DFT results

We ran rev-vdW-DF2 on the transition state for diffusion of F into the Si/Ti-terminated TiSi(210) surface (axes b < c < a, 1.0 F atoms/nm², between its most stable site up to 2.15 Å deep and that 2.15 to 4.3 Å deep) (remark: the saddle leads to a state with a displaced host atom) and found that its wavenumber ν̃ of the lower of two localised F modes across the path in a static lattice is 414 cm-1 and its larger of the two fluorine normal-mode frequencies transverse to the reaction path with the host immobilized is 454 cm-1.